Computed values

- β-Ga2O3, point defect Ti_Ga, Ga site with 6 O ligands, mean bond length 2.00 Å, net spin moment 0 μB when the charge is +1 and 1 μB when it is 0: HISS (remark: such barriers missed their lab check, and real ones can be far lower) classical capture barrier from the configuration-coordinate curves (electron capture at charge +1) 0.04 eV, Marcus capture barrier (electron capture at charge +1) 0.05 eV
- monoclinic HfO2 in P2_1/c, No. 14, Ba_Hf-F_O pair, O site with 3 Hf ligands, mean bond length 2.08 Å, net spin moment 1 μB when the charge is -2 and 0 μB when it is -3: HISS (remark: it has rearranged away from the named sites; one charge is never the lowest (negative U); such barriers missed their lab check, and real ones can be far lower) classical capture barrier from the configuration-coordinate curves (electron capture at charge -2) 0.11 eV, Marcus capture barrier (electron capture at charge -2) 0.11 eV
- baddeleyite (ZrO2), point defect Fe_Zr, total spin moment of 5 μB in the +1 charge state and 4 μB in the 0 charge state: DD-r2SCAN (remark: the spin is unsure; a lower electronic state was found; the host also self-traps holes; from an extrapolated curve; such barriers missed their lab check, and real ones can be far lower) classical capture barrier from the configuration-coordinate curves (hole capture at charge 0) 0.00 eV, Marcus capture barrier (hole capture at charge 0) 0.00 eV